Computed values

Q: What does r2SCAN ΔSCF on r2SCAN+rVV10 geometries give for a surface Mg atom (bonded to 5 O; 2.2 Å below the adsorbate-free surface's top heavy atom) beside intact adsorbed ZrCp(NMe2)3 on clean (100) surface of MgO (adsorption density 0.71 nm⁻²) (remark: its lab check passed, but had no case like this; a bond of the surface opens)?
A: The ΔBE(Mg 2p3/2) vs. the substrate peak is 0.28 eV, the initial-state contribution to the Mg 2p3/2 core-level shift relative to the substrate peak is 0.35 eV and the Mg 2p3/2 core-level shift from the substrate line (final-state part only) is -0.07 eV.